Crystal  Space group  Functional  Remark  Formation enthalpy [eV per atom]
PtPd5GeSi2  Amm2, No. 38  r2SCAN  -  -0.63
Sc2In2AlGa2N7  Cm, No. 8  PET-MAD-S 1.6+D3(BJ) (machine-learned potential)  -  -0.88
SrLaCu2As2  P-3m1  PET-MAD-S 1.6 (machine-learned potential)  -  -1.02
InGa3TeSe2S  Pm, No. 6  PET-MAD-S 1.6+D3(BJ) (machine-learned potential)  -  -0.61
Ca4InSb  P4/mmm, No. 123  r2SCAN+SOC  doubtful: it includes the strain energy of another functional's geometry  -0.74
MoCr4  I4/m, No. 87  BEEF-vdW  doubtful: it includes the strain energy of another functional's geometry  0.08
Zr2Sn3PtSe6Te6  Cm, No. 8  rVV10  -  -0.47
Rh7Al3  C2/m, No. 12  PBEsol  -  -0.56